First-principles data

According to ωB97M-V//r²SCAN+rVV10, the reaction Si2H6(g) → SiH3* + SiH3* (dissociative adsorption) at the two atoms of one dimer (bare Ge and bare Ge) on Si(001)-(2×1):H surface, apart from the reacting sites (cell cross-section 2.36 nm² parallel to the surface) (remark: r2SCAN+rVV10 missed its lab check on barriers) has an activation energy from the adsorbed state of 1.00 eV, an ETS relative to separated reactants of 0.46 eV, a ΔE‡_rev of 2.88 eV and an overall activation energy, largest rise from any state to a later one of 1.00 eV.
According to ωB97M-V//r²SCAN+rVV10, the reaction O-H* + Ru(PhEt)(Et-chd) → O-Ru(PhEt)(Et-chd·H)* (Ru(PhEt)(Et-chd) = (1-ethyl-1,4-cyclohexadiene)(ethylbenzene)ruthenium) at a full inhibitor layer of (dimethylamino)trimethylsilane (bound by SiMe3(NMe2) + H* → SiC3H9* + C2H7N; 0.7 per nm²) on SiOCH model surface of methylated a-SiO2 (2.8 Si-CH3/nm², 1.4 OH/nm²) (cell footprint 1.45 nm²) (remark: not checked against measurements; a spectator ligand has slipped on or left its metal; crowded by its periodic images; one patch of a glass that a learned potential made; the slab may have a lower form) has an activation barrier from the adsorbed state of 2.39 eV.